DFT results

* PbSi$_2$ [P3m1, no. 156]: PET-OMat-S (machine-learned potential) volume 27.0 Å³ per atom
* Nb3AlN4 [Pm-3m]: DFT (PBEsol) density of states within about 0.2 eV of the Fermi level 0.524 states/eV per atom